When Sr2CeIrO6 (P21/c, #14) is calculated with r²SCAN+U, the maximum magnetic moment on an individual atom is 0.48 μ_B, the μ_0M_s is 0.08 T, the magnitude of the spin polarisation of the Fermi-level density of states is 100 % and the energetic preference for ferromagnetism over the lowest-lying alternative ordering is 5 meV per magnetic atom.

When LiY3Sc4Si3Te (P4/nmm, #129) is calculated with r2SCAN, the volume per atom is 23.0 Å3/atom.